DFT results

- MgNb2O6 (space group P42/mnm), (001) surface, ending in half a plane of MgO2 over NbO2, from the bulk band edges: HSE IP 6.62 eV